Within r2SCAN meta-GGA, polar orthorhombic Hf₀.₅Zr₀.₅O₂ with Ge substituting for 6.25% of the cations (on a (001) polar-phase template at +1% epitaxial strain, in its own energetically favored orientation, one Hf₁₅Zr₁₅Ge₂O₆₄ quasirandom configuration) (remark: not checked against measurements) is found to have an energy relative to the polar orthorhombic Pca2_1 film of -4.9 meV per formula unit.
Within HSE06 on r²SCAN+rVV10 geometries, antipolar orthorhombic (Pbca) HfO2 (clamped to the polar phase's (001) plane at -1% biaxial strain, in its own lowest orientation) (remark: not checked against measurements) is found to have an energy relative to the polar orthorhombic Pca2_1 film of -22.1 meV per formula unit.
Within r²SCAN+rVV10, antipolar orthorhombic (Pbca) ZrO2 with Ge on 6.25% of the cation sites (clamped to the polar phase's (001) plane at -2% biaxial strain, in its own lowest orientation, one quasi-random Zr30Ge2O64 cell) (remark: not checked against measurements) is found to have an energy relative to the polar orthorhombic Pca2_1 film of -7.0 meV per formula unit.
ferroelectric orthorhombic (Pca2_1) HfO₂ with 1.56% uncompensated oxygen vacancies (per O site) (constrained to polar-phase (001) (ε_biaxial = +2%), own most stable orientation, Hf₃₂O₆₃ per cell) was studied in r²SCAN+rVV10 (remark: not checked against measurements), where its energy relative to the polar orthorhombic Pca2_1 film equals -10.9 meV per formula unit.
Within DFT-LDA, monoclinic (P21/c) HfO2 with Ca on 3.12% of the cation sites and compensating vacancies on 1.56% of the O sites (clamped to the polar phase's (001) plane at -1% biaxial strain, in its own lowest orientation, one quasi-random Hf31CaO63 cell) (remark: not checked against measurements) is found to have an energy relative to the polar orthorhombic Pca2_1 film of -32.8 meV per formula unit.
tetragonal (P42/nmc) ZrO2 with Al on 6.25% of the cation sites and compensating vacancies on 1.56% of the O sites (clamped to the polar phase's (001) plane at +1% biaxial strain, in its own lowest orientation, one quasi-random Zr30Al2O63 cell) was studied in r²SCAN+rVV10 (remark: this method missed its lab check; the tetragonal cell is distorted, and is tetragonal only on average), where its energy relative to the polar orthorhombic Pca2_1 film equals -0.7 meV per formula unit.
the P21/c monoclinic phase of Hf₀.₅Zr₀.₅O₂ with Sc dopants at 6.25% of cation sites and charge-neutralizing O vacancies at 1.56% of sites (on a (111) polar-phase template at -1% epitaxial strain, in its own energetically favored orientation, one Hf₁₅Zr₁₅Sc₂O₆₃ quasirandom configuration) was studied in r2SCAN meta-GGA (remark: not checked against measurements; the monoclinic phase is strongly distorted), where its energy relative to the polar orthorhombic Pca2_1 film equals 10.3 meV per formula unit.
HfO₂ + 6.25 at.% Si (cation basis), orthorhombic Pbca, antipolar (on a (001) polar-phase template at 0% epitaxial strain, in its own energetically favored orientation, one Hf₃₀Si₂O₆₄ quasirandom configuration) was studied in DFT-LDA (remark: not checked against measurements), where its energy relative to the polar orthorhombic Pca2_1 film equals 19.1 meV per formula unit.
Within HSE06 on r²SCAN+rVV10 geometries, monoclinic (P21/c) HfO2 with Mg on 3.12% of the cation sites and compensating vacancies on 1.56% of the O sites (clamped to the polar phase's (001) plane at -3% biaxial strain, in its own lowest orientation, one quasi-random Hf31MgO63 cell) (remark: not checked against measurements) is found to have an energy relative to the polar orthorhombic Pca2_1 film of -54.5 meV per formula unit.
polar orthorhombic HfO₂ with Ce substituting for 6.25% of the cations (on a (111) polar-phase template at -3% epitaxial strain, in its own energetically favored orientation, one Hf₃₀Ce₂O₆₄ quasirandom configuration) was studied in r²SCAN+rVV10 (remark: not checked against measurements), where its energy relative to the polar orthorhombic Pca2_1 film equals -0.8 meV per formula unit.
Within DFT (PBEsol), non-polar orthorhombic (Pbcn) Hf0.5Zr0.5O2 (clamped to the polar phase's (001) plane at 0% biaxial strain, in its own lowest orientation, one quasi-random Hf16Zr16O64 cell) (remark: not checked against measurements) is found to have an energy relative to the polar orthorhombic Pca2_1 film of 98.8 meV per formula unit.
vacancy-compensated Ga-doped Pca2₁ Hf₀.₅Zr₀.₅O₂, Ga on 6.25% of cation sites and vacancies on 1.56% of O sites (on a (111) polar-phase template at +2% epitaxial strain, in its own energetically favored orientation, one Hf₁₅Zr₁₅Ga₂O₆₃ quasirandom configuration) was studied in DFT-LDA (remark: not checked against measurements), where its energy relative to the polar orthorhombic Pca2_1 film equals 0.0 meV per formula unit.
ferroelectric orthorhombic (Pca2_1) HfO₂ with 3.12% uncompensated oxygen vacancies (per O site) (constrained to polar-phase (111) (ε_biaxial = -2%), own most stable orientation, Hf₃₂O₆₂ per cell) was studied in r2SCAN meta-GGA (remark: not checked against measurements), where its energy relative to the polar orthorhombic Pca2_1 film equals -0.4 meV per formula unit.
antipolar ZrO₂, orthorhombic, SG 61 (Pbca) (in-plane lattice fixed to the polar phase's (111) plane at +2% biaxial strain, most stable orientation of this phase) was studied in DFT (PBEsol) (remark: not checked against measurements), where its energy relative to the polar orthorhombic Pca2_1 film equals -0.9 meV per formula unit.
t-ZrO₂:Y (P42/nmc) with 6.25% Y on the cation sublattice and 1.56% charge-compensating V_O on the O sublattice (on a (001) polar-phase template at -3% epitaxial strain, in its own energetically favored orientation, one Zr₃₀Y₂O₆₃ quasirandom configuration) was studied in DFT (PBEsol) (remark: the same calculation in r2SCAN+rVV10 missed its lab check), where its energy relative to the polar orthorhombic Pca2_1 film equals -35.5 meV per formula unit.
monoclinic (P21/c) HfO2 with Sr on 3.12% of the cation sites and compensating vacancies on 1.56% of the O sites (clamped to the polar phase's (001) plane at +1% biaxial strain, in its own lowest orientation, one quasi-random Hf31SrO63 cell) was studied in r2SCAN meta-GGA (remark: not checked against measurements), where its energy relative to the polar orthorhombic Pca2_1 film equals -42.9 meV per formula unit.
t-Hf₀.₅Zr₀.₅O₂:Al (P42/nmc) with 6.25% Al on the cation sublattice and 1.56% charge-compensating V_O on the O sublattice (on a (001) polar-phase template at 0% epitaxial strain, in its own energetically favored orientation, one Hf₁₅Zr₁₅Al₂O₆₃ quasirandom configuration) was studied in HSE06 on r²SCAN+rVV10 geometries (remark: the same calculation in r2SCAN+rVV10 missed its lab check; the tetragonal cell is distorted, and is tetragonal only on average), where its energy relative to the polar orthorhombic Pca2_1 film equals 13.2 meV per formula unit.
Within DFT-LDA, the P21/c monoclinic phase of ZrO₂ with Sc dopants at 6.25% of cation sites and charge-neutralizing O vacancies at 1.56% of sites (on a (001) polar-phase template at +3% epitaxial strain, in its own energetically favored orientation, one Zr₃₀Sc₂O₆₃ quasirandom configuration) (remark: not checked against measurements) is found to have an energy relative to the polar orthorhombic Pca2_1 film of -105.6 meV per formula unit.
tetragonal ZrO₂:Ti (P42/nmc, Ti at 6.25% of cations) (on a (111) polar-phase template at +1% epitaxial strain, in its own energetically favored orientation, one Zr₃₀Ti₂O₆₄ quasirandom configuration) was studied in HSE06 on r²SCAN+rVV10 geometries (remark: the same calculation in r2SCAN+rVV10 missed its lab check), where its energy relative to the polar orthorhombic Pca2_1 film equals 16.1 meV per formula unit.
polar orthorhombic ZrO₂ with Si substituting for 6.25% of the cations (on a (111) polar-phase template at +1% epitaxial strain, in its own energetically favored orientation, one Zr₃₀Si₂O₆₄ quasirandom configuration) was studied in DFT (PBEsol) (remark: not checked against measurements; the polar phase is strongly distorted; the best-oriented polar phase is strongly distorted), where its energy relative to the polar orthorhombic Pca2_1 film equals 0.0 meV per formula unit.
Within r2SCAN meta-GGA, tetragonal ZrO₂:Ce (P42/nmc, Ce at 6.25% of cations) (on a (001) polar-phase template at -1% epitaxial strain, in its own energetically favored orientation, one Zr₃₀Ce₂O₆₄ quasirandom configuration) (remark: the same calculation in r2SCAN+rVV10 missed its lab check) is found to have an energy relative to the polar orthorhombic Pca2_1 film of 19.5 meV per formula unit.
t-ZrO₂:Gd (P42/nmc) with 6.25% Gd on the cation sublattice and 1.56% charge-compensating V_O on the O sublattice (on a (111) polar-phase template at +1% epitaxial strain, in its own energetically favored orientation, one Zr₃₀Gd₂O₆₃ quasirandom configuration) was studied in r2SCAN meta-GGA (remark: the same calculation in r2SCAN+rVV10 missed its lab check; the tetragonal cell has distorted in this method), where its energy relative to the polar orthorhombic Pca2_1 film equals 1.3 meV per formula unit.
Within DFT (PBEsol), polar orthorhombic Hf₀.₅Zr₀.₅O₂ with Ti substituting for 6.25% of the cations (on a (111) polar-phase template at -3% epitaxial strain, in its own energetically favored orientation, one Hf₁₅Zr₁₅Ti₂O₆₄ quasirandom configuration) (remark: not checked against measurements) is found to have an energy relative to the polar orthorhombic Pca2_1 film of -0.9 meV per formula unit.
Within HSE06 on r²SCAN+rVV10 geometries, Ba-doped orthorhombic Pbcn HfO₂ with 3.12% of cation sites doped and charge-compensating O vacancies on 1.56% of O sites (on a (001) polar-phase template at -2% epitaxial strain, in its own energetically favored orientation, one Hf₃₁BaO₆₃ quasirandom configuration) (remark: not checked against measurements) is found to have an energy relative to the polar orthorhombic Pca2_1 film of -32.2 meV per formula unit.
the P21/c monoclinic phase of HfO₂ with Al dopants at 6.25% of cation sites and charge-neutralizing O vacancies at 1.56% of sites (on a (111) polar-phase template at +1% epitaxial strain, in its own energetically favored orientation, one Hf₃₀Al₂O₆₃ quasirandom configuration) was studied in HSE06 on r²SCAN+rVV10 geometries (remark: not checked against measurements; the monoclinic phase is strongly distorted), where its energy relative to the polar orthorhombic Pca2_1 film equals -4.3 meV per formula unit.
antipolar orthorhombic (Pbca) ZrO2 with Mg on 3.12% of the cation sites and compensating vacancies on 1.56% of the O sites (clamped to the polar phase's (001) plane at 0% biaxial strain, in its own lowest orientation, one quasi-random Zr31MgO63 cell) was studied in r2SCAN meta-GGA (remark: not checked against measurements), where its energy relative to the polar orthorhombic Pca2_1 film equals -5.4 meV per formula unit.
Within DFT-LDA, antipolar orthorhombic (Pbca) Hf₀.₅Zr₀.₅O₂ doped with 3.12 cat.% Mg, charge-compensated by oxygen vacancies on 1.56% of the O sites (on a (111) polar-phase template at +1% epitaxial strain, in its own energetically favored orientation, one Zr₁₆Hf₁₅MgO₆₃ quasirandom configuration) (remark: not checked against measurements) is found to have an energy relative to the polar orthorhombic Pca2_1 film of -7.3 meV per formula unit.
polar orthorhombic (Pca21) Hf0.5Zr0.5O2 with La on 6.25% of the cation sites and compensating vacancies on 1.56% of the O sites (clamped to the polar phase's (001) plane at -3% biaxial strain, in its own lowest orientation, one quasi-random Hf15Zr15La2O63 cell) was studied in DFT (PBEsol) (remark: not checked against measurements), where its energy relative to the polar orthorhombic Pca2_1 film equals -54.1 meV per formula unit.
Within HSE06 on r²SCAN+rVV10 geometries, vacancy-compensated Gd-doped Pca2₁ Hf₀.₅Zr₀.₅O₂, Gd on 6.25% of cation sites and vacancies on 1.56% of O sites (on a (111) polar-phase template at +3% epitaxial strain, in its own energetically favored orientation, one Hf₁₅Zr₁₅Gd₂O₆₃ quasirandom configuration) (remark: not checked against measurements) is found to have an energy relative to the polar orthorhombic Pca2_1 film of 0.0 meV per formula unit.
vacancy-compensated Ca-doped Pca2₁ Hf₀.₅Zr₀.₅O₂, Ca on 3.12% of cation sites and vacancies on 1.56% of O sites (on a (111) polar-phase template at +1% epitaxial strain, in its own energetically favored orientation, one Zr₁₆Hf₁₅CaO₆₃ quasirandom configuration) was studied in r²SCAN+rVV10 (remark: not checked against measurements), where its energy relative to the polar orthorhombic Pca2_1 film equals 0.0 meV per formula unit.
non-polar orthorhombic (Pbcn) HfO2 with Ti on 6.25% of the cation sites (clamped to the polar phase's (001) plane at -1% biaxial strain, in its own lowest orientation, one quasi-random Hf30Ti2O64 cell) was studied in r2SCAN meta-GGA (remark: not checked against measurements), where its energy relative to the polar orthorhombic Pca2_1 film equals -3.0 meV per formula unit.
tetragonal Hf₀.₅Zr₀.₅O₂:Si (P42/nmc, Si at 6.25% of cations) (on a (001) polar-phase template at -3% epitaxial strain, in its own energetically favored orientation, one Hf₁₅Zr₁₅Si₂O₆₄ quasirandom configuration) was studied in r2SCAN meta-GGA (remark: the same calculation in r2SCAN+rVV10 missed its lab check; the tetragonal cell is distorted, and is tetragonal only on average), where its energy relative to the polar orthorhombic Pca2_1 film equals -51.3 meV per formula unit.